AlCl3/a-SiO2 (2.1 OSiMe3 nm⁻², 2.1 OH nm⁻²), associative (non-dissociative) adsorption at 0.69 nm⁻² / r²SCAN+rVV10 (remark: distant slab atoms move, so it may depend on the cell's size; one small patch, and a learned potential made the glass; the surface is metastable, as it has a lower form) / net Bader charge on the adsorbate 0.03 e / vacuum level shift on adsorption -0.05 eV